Calculated properties

Co-substituted m-phase ZrO2 (P21/c) with a Co cation fraction of 6.25% and a compensating O-vacancy fraction of 3.12%, relaxed lattice parameters and positions (zero stress), one Zr30Co2O62 SQS, no configurational averaging / r2SCAN+rVV10 / mean Born charge of cobalt 2.24 e / mean Born charge of zirconium 5.26 e / mean Born charge of oxygen -2.62 e